Computed values

near-interface In_Si in an a-SiO2/a-InGaZnO4 stack, 5.8 Å from interface 2 in a-SiO2, coordinated by 4 O by DFT-HSE06 (remark: one site in one model; a metastable level; involves a charge at which the stack's own anions bond to each other; not converged with the cell's size; this method missed its lab check) => defect level (+1/0) above EV of a-InGaZnO4 2.10 eV, energy from the +1/0 transition level up to the amorphous InGaZnO4 CBM 0.52 eV, defect level (+1/0) above EV of a-SiO2 2.88 eV, energy from the +1/0 transition level up to the amorphous SiO2 CBM 4.59 eV